DFT results

Task: estimate the r2SCAN meta-GGA result for W2RuSi3 in P2_1.
Answer: magnetic moment per atom 0.00 Bohr magnetons per atom